First-principles data

Crystal  Space group  Functional  Average nearest-neighbor distance at the 2-coordinate Zn site [angstrom]
Zn3HfSe2Br6  P21/c  PBEsol  2.396